Computed values

HSE gives C15b HfNi5 a spin polarization near E_F of 26.28 % and a highest spin magnetic moment among all atomic sites of 0.975 Bohr magnetons.
WC predicts that trigonal Au2CrO2 in P-3m1 (+1% biaxial strain in the (0001) plane) has a spin polarization near E_F of 86.58 % and a highest spin magnetic moment among all atomic sites of 2.383 Bohr magnetons.
r²SCAN predicts that NbWTiO9 in P3m1 (on the lattice of NbWIrO9) has a spin polarization near E_F of -81.07 %.
HSE12s predicts that orthorhombic LiInMn2Sn2 in Imma (remark: doubtful) has a spin polarization near E_F of 8.22 %.
TM predicts that tetragonal Ti3Rh2Ag in P4/mmm has a spin polarization near E_F of 6.93 % and a highest spin magnetic moment among all atomic sites of 0.536 Bohr magnetons.
GGA-PBEsol gives tetragonal CeIrSi3 in I4mm a spin polarization near E_F of 33.47 %.
r²SCAN gives cubic BaNiO3 in Pm-3m (remark: doubtful) a spin polarization near E_F of -48.74 %.
HSE gives cubic LuCo4Au in F-43m a spin polarization near E_F of -51.21 % and a highest spin magnetic moment among all atomic sites of 1.956 Bohr magnetons.
WC predicts that cubic Pt6AuMn in Fm-3m (remark: not the ground state) has a spin polarization near E_F of -7.38 % and a highest spin magnetic moment among all atomic sites of 3.779 Bohr magnetons.
HSE gives SrErIr4 in F-43m (remark: doubtful: the run may have ended in a false, metastable or unconverged electronic or spin state) a spin polarization near E_F of 34.99 %.